DFT results

r²SCAN predicts that Sr2Ta2O7 (strontium pyrotantalate) (C2/m, No. 12) (at T = 300 K) has an a-axis lattice thermal conductivity of a single 100 nm grain of 2.9 W m⁻¹ K⁻¹, a lattice contribution to the thermal conductivity along b within one grain of size 100 nm of 2.0 W m⁻¹ K⁻¹ and a κL along c in a single 100 nm grain of 2.5 W m⁻¹ K⁻¹.
r2SCAN+U+rVV10 gives FeBr3 (iron(III) bromide) (R-3, No. 148) (at T = 600 K) an a-axis lattice thermal conductivity of a single 100 nm grain of 1.4 W m⁻¹ K⁻¹, a lattice contribution to the thermal conductivity along b within one grain of size 100 nm of 1.4 W m⁻¹ K⁻¹ and a κL along c in a single 100 nm grain of 0.30 W m⁻¹ K⁻¹.
r²SCAN predicts that SrCu(SO4)2 (P-1, No. 2) (at T = 300 K) has an a-axis lattice thermal conductivity of a single 100 nm grain of 2.3 W m⁻¹ K⁻¹, a lattice contribution to the thermal conductivity along b within one grain of size 100 nm of 1.6 W m⁻¹ K⁻¹ and a κL along c in a single 100 nm grain of 1.3 W m⁻¹ K⁻¹.
r²SCAN gives Li3GaSiO5 (Pna2_1, No. 33) (at T = 600 K) an a-axis lattice thermal conductivity of a single 100 nm grain of 3.9 W m⁻¹ K⁻¹, a lattice contribution to the thermal conductivity along b within one grain of size 100 nm of 2.8 W m⁻¹ K⁻¹ and a κL along c in a single 100 nm grain of 5.2 W m⁻¹ K⁻¹.
r2SCAN+rVV10 predicts that SnSeS (C2/m) (at 300 K) has an a-axis lattice thermal conductivity of a single 100 nm grain of 0.91 W m⁻¹ K⁻¹, a lattice contribution to the thermal conductivity along b within one grain of size 100 nm of 7.0 W m⁻¹ K⁻¹ and a κL along c in a single 100 nm grain of 7.0 W m⁻¹ K⁻¹.
r2SCAN+rVV10 gives Ba2InGaS5 (Cmc2_1, No. 36) (at T = 300 K) an a-axis lattice thermal conductivity of a single 100 nm grain of 1.1 W m⁻¹ K⁻¹, a lattice contribution to the thermal conductivity along b within one grain of size 100 nm of 0.45 W m⁻¹ K⁻¹ and a κL along c in a single 100 nm grain of 0.63 W m⁻¹ K⁻¹.
r²SCAN predicts that Ga4SnO8 (C2/m) (at 300 K) has an a-axis lattice thermal conductivity of a single 100 nm grain of 4.9 W m⁻¹ K⁻¹, a lattice contribution to the thermal conductivity along b within one grain of size 100 nm of 13 W m⁻¹ K⁻¹ and a κL along c in a single 100 nm grain of 6.2 W m⁻¹ K⁻¹.
r²SCAN predicts that Y3RhO6 (R-3, No. 148) (at T = 600 K) has an a-axis lattice thermal conductivity of a single 100 nm grain of 4.5 W m⁻¹ K⁻¹, a lattice contribution to the thermal conductivity along b within one grain of size 100 nm of 4.5 W m⁻¹ K⁻¹ and a κL along c in a single 100 nm grain of 3.0 W m⁻¹ K⁻¹.
r2SCAN+rVV10 gives KLaS2 (potassium lanthanum sulfide) (R-3m, No. 166) (at T = 300 K) an a-axis lattice thermal conductivity of a single 100 nm grain of 3.9 W m⁻¹ K⁻¹, a lattice contribution to the thermal conductivity along b within one grain of size 100 nm of 3.9 W m⁻¹ K⁻¹ and a κL along c in a single 100 nm grain of 1.4 W m⁻¹ K⁻¹.
r²SCAN gives CaMg2AsP (P3m1) (at 600 K) an a-axis lattice thermal conductivity of a single 100 nm grain of 2.6 W m⁻¹ K⁻¹, a lattice contribution to the thermal conductivity along b within one grain of size 100 nm of 2.6 W m⁻¹ K⁻¹ and a κL along c in a single 100 nm grain of 1.7 W m⁻¹ K⁻¹.
r2SCAN+rVV10 gives ordered GaSe0.5S0.5 (P-3m1, No. 164) (at T = 600 K) an a-axis lattice thermal conductivity of a single 100 nm grain of 7.8 W m⁻¹ K⁻¹, a lattice contribution to the thermal conductivity along b within one grain of size 100 nm of 7.8 W m⁻¹ K⁻¹ and a κL along c in a single 100 nm grain of 0.48 W m⁻¹ K⁻¹.
r2SCAN+U gives NiFeTa4O12 (Cmmm, No. 65) (at T = 300 K) an a-axis lattice thermal conductivity of a single 100 nm grain of 4.5 W m⁻¹ K⁻¹, a lattice contribution to the thermal conductivity along b within one grain of size 100 nm of 4.7 W m⁻¹ K⁻¹ and a κL along c in a single 100 nm grain of 3.9 W m⁻¹ K⁻¹.
r²SCAN gives ZnIn2SnO6 (R3) (at 300 K) an a-axis lattice thermal conductivity of a single 100 nm grain of 4.3 W m⁻¹ K⁻¹, a lattice contribution to the thermal conductivity along b within one grain of size 100 nm of 4.3 W m⁻¹ K⁻¹ and a κL along c in a single 100 nm grain of 4.0 W m⁻¹ K⁻¹.
r2SCAN+rVV10 gives PdSe6Br2 (P-1, No. 2) (at T = 300 K) an a-axis lattice thermal conductivity of a single 100 nm grain of 0.59 W m⁻¹ K⁻¹, a lattice contribution to the thermal conductivity along b within one grain of size 100 nm of 1.0 W m⁻¹ K⁻¹ and a κL along c in a single 100 nm grain of 1.1 W m⁻¹ K⁻¹.
r2SCAN+U gives MgNiPdF6 (P4_2nm, No. 102) (at T = 300 K) an a-axis lattice thermal conductivity of a single 100 nm grain of 5.5 W m⁻¹ K⁻¹, a lattice contribution to the thermal conductivity along b within one grain of size 100 nm of 5.5 W m⁻¹ K⁻¹ and a κL along c in a single 100 nm grain of 6.0 W m⁻¹ K⁻¹.
r2SCAN+U predicts that Ba2Mn(BO3)2 (R-3m, No. 166) (at T = 300 K) has an a-axis lattice thermal conductivity of a single 100 nm grain of 1.6 W m⁻¹ K⁻¹, a lattice contribution to the thermal conductivity along b within one grain of size 100 nm of 1.6 W m⁻¹ K⁻¹ and a κL along c in a single 100 nm grain of 0.95 W m⁻¹ K⁻¹.
r2SCAN+U gives Mn3Nb6O11 (P-3m1, No. 164) (at T = 600 K) an a-axis lattice thermal conductivity of a single 100 nm grain of 4.2 W m⁻¹ K⁻¹, a lattice contribution to the thermal conductivity along b within one grain of size 100 nm of 4.2 W m⁻¹ K⁻¹ and a κL along c in a single 100 nm grain of 3.1 W m⁻¹ K⁻¹.
r2SCAN+U predicts that orthorhombic lanthanum ferrite (Pnma, No. 62) (at T = 600 K) has an a-axis lattice thermal conductivity of a single 100 nm grain of 2.0 W m⁻¹ K⁻¹, a lattice contribution to the thermal conductivity along b within one grain of size 100 nm of 2.2 W m⁻¹ K⁻¹ and a κL along c in a single 100 nm grain of 2.3 W m⁻¹ K⁻¹.
r²SCAN predicts that ordered CuSiAs0.5P1.5 (C2, No. 5) (at T = 600 K) (remark: metallic, and in good metals electrons carry most of the heat; the lattice part leaves out scattering by electrons, so may be too high) has an a-axis lattice thermal conductivity of a single 100 nm grain of 3.4 W m⁻¹ K⁻¹, a lattice contribution to the thermal conductivity along b within one grain of size 100 nm of 2.4 W m⁻¹ K⁻¹ and a κL along c in a single 100 nm grain of 3.4 W m⁻¹ K⁻¹.
r²SCAN predicts that ZnIn2GeN4 (I-42m, No. 121) (at T = 600 K) has an a-axis lattice thermal conductivity of a single 100 nm grain of 9.4 W m⁻¹ K⁻¹, a lattice contribution to the thermal conductivity along b within one grain of size 100 nm of 9.4 W m⁻¹ K⁻¹ and a κL along c in a single 100 nm grain of 7.9 W m⁻¹ K⁻¹.
r²SCAN predicts that TlMnAs3S6 (P31c) (at 300 K) has an a-axis lattice thermal conductivity of a single 100 nm grain of 0.23 W m⁻¹ K⁻¹, a lattice contribution to the thermal conductivity along b within one grain of size 100 nm of 0.23 W m⁻¹ K⁻¹ and a κL along c in a single 100 nm grain of 1.8 W m⁻¹ K⁻¹.
r2SCAN+rVV10 gives BaYAgSe2S (Cmcm, No. 63) (at T = 300 K) an a-axis lattice thermal conductivity of a single 100 nm grain of 2.3 W m⁻¹ K⁻¹, a lattice contribution to the thermal conductivity along b within one grain of size 100 nm of 1.2 W m⁻¹ K⁻¹ and a κL along c in a single 100 nm grain of 1.9 W m⁻¹ K⁻¹.
r2SCAN+U predicts that ZnNi2O4 (I4_1/a, No. 88) (at T = 600 K) has an a-axis lattice thermal conductivity of a single 100 nm grain of 6.1 W m⁻¹ K⁻¹, a lattice contribution to the thermal conductivity along b within one grain of size 100 nm of 6.1 W m⁻¹ K⁻¹ and a κL along c in a single 100 nm grain of 6.8 W m⁻¹ K⁻¹.
r2SCAN+U gives La2Ni2O5 (P4_2/m, No. 84) (at T = 300 K) an a-axis lattice thermal conductivity of a single 100 nm grain of 4.7 W m⁻¹ K⁻¹, a lattice contribution to the thermal conductivity along b within one grain of size 100 nm of 4.7 W m⁻¹ K⁻¹ and a κL along c in a single 100 nm grain of 8.2 W m⁻¹ K⁻¹.
r²SCAN gives Ba3Y(BO3)3 (R-3) (at 300 K) an a-axis lattice thermal conductivity of a single 100 nm grain of 1.3 W m⁻¹ K⁻¹, a lattice contribution to the thermal conductivity along b within one grain of size 100 nm of 1.3 W m⁻¹ K⁻¹ and a κL along c in a single 100 nm grain of 1.5 W m⁻¹ K⁻¹.
r2SCAN+U predicts that CoAl4B2O10 (P21/c) (at 600 K) has an a-axis lattice thermal conductivity of a single 100 nm grain of 4.6 W m⁻¹ K⁻¹, a lattice contribution to the thermal conductivity along b within one grain of size 100 nm of 5.8 W m⁻¹ K⁻¹ and a κL along c in a single 100 nm grain of 4.6 W m⁻¹ K⁻¹.
r2SCAN+rVV10 gives ThSe2 (Pnma) (at 600 K) an a-axis lattice thermal conductivity of a single 100 nm grain of 0.83 W m⁻¹ K⁻¹, a lattice contribution to the thermal conductivity along b within one grain of size 100 nm of 0.76 W m⁻¹ K⁻¹ and a κL along c in a single 100 nm grain of 0.74 W m⁻¹ K⁻¹.
r2SCAN+rVV10 gives AgS2 (C2/m) (at 600 K) an a-axis lattice thermal conductivity of a single 100 nm grain of 0.85 W m⁻¹ K⁻¹, a lattice contribution to the thermal conductivity along b within one grain of size 100 nm of 2.6 W m⁻¹ K⁻¹ and a κL along c in a single 100 nm grain of 0.53 W m⁻¹ K⁻¹.
r²SCAN gives perovskite zinc metagermanate (Pnma, No. 62) (at T = 600 K) an a-axis lattice thermal conductivity of a single 100 nm grain of 3.3 W m⁻¹ K⁻¹, a lattice contribution to the thermal conductivity along b within one grain of size 100 nm of 3.1 W m⁻¹ K⁻¹ and a κL along c in a single 100 nm grain of 3.0 W m⁻¹ K⁻¹.
r2SCAN+U gives Mg3Ni3MnO8 (R-3m, No. 166) (at T = 300 K) an a-axis lattice thermal conductivity of a single 100 nm grain of 7.5 W m⁻¹ K⁻¹, a lattice contribution to the thermal conductivity along b within one grain of size 100 nm of 7.5 W m⁻¹ K⁻¹ and a κL along c in a single 100 nm grain of 8.6 W m⁻¹ K⁻¹.
r2SCAN+rVV10 gives C6H6NO8PrS (P-1) (at 300 K) an a-axis lattice thermal conductivity of a single 100 nm grain of 1.6 W m⁻¹ K⁻¹, a lattice contribution to the thermal conductivity along b within one grain of size 100 nm of 1.6 W m⁻¹ K⁻¹ and a κL along c in a single 100 nm grain of 1.4 W m⁻¹ K⁻¹.
r2SCAN+U predicts that FeGaF6 (R-3, No. 148) (at T = 300 K) has an a-axis lattice thermal conductivity of a single 100 nm grain of 5.9 W m⁻¹ K⁻¹, a lattice contribution to the thermal conductivity along b within one grain of size 100 nm of 5.9 W m⁻¹ K⁻¹ and a κL along c in a single 100 nm grain of 8.0 W m⁻¹ K⁻¹.